Calculations on substitutional S on the Se site (next to 3 Ta) in trigonal ZrTaSe4 (space group P-3m1) (1/16 substitution) with HSE06+D3(BJ) yield a DOS within ~0.4 eV of E_F of 0.284 states/eV per atom.
Calculations on the tetragonal HfNi2Si2 (100) surface (space group I4/mmm) (slab thickness = 5.6 Å) with DFT (PBEsol) yield a surface energy γ of 2.51 J m-2.